{"compound": "ScIn2N3", "space_group": "P3m1", "method": "WC", "remark": "doubtful", "hole mass (harmonic mean over directions) [m_e]": 0.714}
{"compound": "hexagonal NiSb", "method": "DFT (PBEsol)", "density of states within about 0.2 eV of the Fermi level [states/eV per atom]": 0.517, "mean Fermi velocity [10⁵ m/s]": 6.580, "Drude plasma energy (mean over directions) [eV]": 6.381, "Drude plasma energy (in the basal plane) [eV]": 6.564, "Drude plasma energy (along c) [eV]": 5.999, "resistivity times mean free path, ρλ (mean over directions) [10⁻¹⁶ Ω m²]": 9.697}
{"compound": "CdZnS₂", "space_group": "P3m1", "system": "-1% biaxial strain in the (11-20) plane", "method": "DFT (PBE)", "energy relative to the unstrained cell [meV/atom]": 1.303, "mean in-plane stress, positive in tension [GPa]": -0.902}
{"compound": "Hf₃Zr₂N₅", "space_group": "C2/m", "system": "-1% uniaxial strain along [100]", "method": "PET-MAD-S 1.6 (machine-learned potential)", "volume [Å³ per atom]": 11.8}